## InBN2 (P-3m1, #164)
DFT (LDA) results
remark: doubtful: it includes the strain energy of another functional's geometry
E_form: -0.13 eV atom⁻¹

## In5P2AsN2 (Cm)
PET-OMAD-S (machine-learned potential) results
softest optical mode frequency at q = 0 (negative if unstable): 49.94 1/cm

## ordered CuGa0.5Al0.5S2 (I-4, #82)
DFT-PBE results
E_form: -0.70 eV atom⁻¹

## PdCo4Fe5 (P4/mmm, #123), -0.5% equibiaxial strain in (001)
EAM (force field) results
remark: doubtful: it relaxed to a cell whose proportions differ from the given one's by over 8%
volume: 11.7 Å³ per atom